Compound & Symmetry & Functional & Result \\
\hline
VH$_{2}$P$_{3}$O$_{10}$ & No. 14 & r²SCAN+U & hole mass (along b) 12 m_e; hole mass (at 7° from c) 14 m_e; hole mass (at 7° from the normal to the bc plane) 37 m_e \\
Ag4SeF3 & I4/mmm & r²SCAN & permittivity at 633 nm (ε1) 1.4; permittivity at 633 nm (ε2) 1.4 \\
Zr2Rh3Au & P-3m1 & r²SCAN & unscreened plasma energy of free electrons 3.11 eV; least unscreened plasma energy over polarisations 2.92 eV; lowest plasmon 12.63 eV; sunlight absorbed by an opaque piece 45 %; daylight through a 10 nm film 18 %; width of hyperbolic range 0.00 eV \\
Y$_{5}$S$_{6}$ (yttrium sulfide) & No. 12 & r²SCAN & shear modulus 49.7 GPa; Young's modulus 123 GPa; Poisson ratio 0.24; density 4.21 g/cm³; hydrostatic bulk modulus 78.2 GPa; universal anisotropy index 0.93 \\
KNaPt(CN)4·3H2O & Cc & r²SCAN+rVV10 & distance to the next valence band 2.07 eV \\
K$_{4}$As$_{3}$ (potassium arsenide) & No. 63 & HSE & calculated band gap 0.6 eV \\
intermetallic MnRh$_{3}$Al$_{2}$ & No. 123 & r²SCAN & volume 14 Å³/atom \\
intermetallic Ta$_{2}$Fe$_{3}$Ir & No. 194 & r²SCAN & plasma frequency 2.31 eV; rms Fermi velocity 1.90 ×10⁵ m/s; resistivity times mean free path 18.6 ×10⁻¹⁶ Ω m²; lowest plasma frequency 2.30 eV; highest plasma frequency 2.33 eV; resistivity times mean free path along best axis 17.5 ×10⁻¹⁶ Ω m² \\
CrSi$_{2}$ (chromium silicide) & No. 139 & r²SCAN & interband ε2 (0.5 eV) 6.7; interband ε2 (0.75 eV) 7.7; interband ε2 (1 eV) 8.0; interband ε2 (1.25 eV) 8.0; interband ε2 (1.5 eV) 8.1; interband ε2 (2 eV) 9.1 \\
Fe2MnGa & P4/mmm & r²SCAN & states at the Fermi level 0.57 per eV per atom \\
PdSiTe$_{4}$ & No. 36 & r²SCAN+rVV10 & unscreened plasma energy of free electrons 1.49 eV; least unscreened plasma energy over polarisations 1.19 eV; lowest plasmon 16.80 eV; sunlight absorbed by an opaque piece 45 %; daylight through a 10 nm film 21 %; width of hyperbolic range 0.00 eV \\
CrH2Cl6 & C2/c & r²SCAN+U+rVV10 & electron density of states mass 6.6 m_e; effective density of conduction states at 300 K 4.3e+20 per cm³; distance to the next conduction band of its spin 0.00 eV; distance to the conduction bottom of the other spin 2.25 eV; hole mass 5.8 m_e; hole density of states mass 3.3 m_e \\